Computed values

formula	case	theory	remark	lost infrared intensity, normalised to one cell and quoted for a single line of matching height [km/mol]
α-cristobalite SiO₂(101) slab bearing 4.9 single silanols (≡Si-OH) per square nanometer of surface	loss peak (mostly the O-H stretch of OH bonded to Hf; the lower in wavenumber of 2 such) in the infrared difference spectrum (after less before, reacting groups only, field normal to the surface, 20 cm-1 line width) of the step Hf-O-H* + GaMe3 → Hf-O-GaMe2* + CH4 (earlier: HfCl4 binds at O-H and loses Cl as HCl, then H2O replaces the grafted group's Cl with OH, releasing HCl (three times)), simulation cell of 1.6 nm²	r²SCAN+rVV10	not checked against measurements; the product may have lower forms	19